First-principles data

With PBEsol, we obtain for ZrTaAg (P4/nmm, tetragonal) a bulk modulus B_0 of 144 GPa.